Simulation summary

Compound & Space group & Method & ΔH$_f$ [eV/atom] \\
\hline
Li2PdH2 & I4/mmm & r²SCAN & -0.47 \\
BiTa$_2$ & P$\bar{3}$m1, No. 164 & r²SCAN+rVV10 & 0.19 \\
Fe$_2$TiGe$_2$ & I4/mmm, No. 139 & r²SCAN & -0.17 \\
Pt$_3$HgO$_4$ & Cmmm, No. 65 & r²SCAN & -0.45 \\
chalcopyrite AlCuTe$_2$ & - & HSE & -0.51 \\
Sn$_2$Cu$_2$Ba & P4/nmm, No. 129 & r²SCAN & -0.35 \\
Ni3Pb2S2 & R-3m & GGA-PBE & -0.33 \\
KCrTe & P4/nmm & r²SCAN & -0.64 \\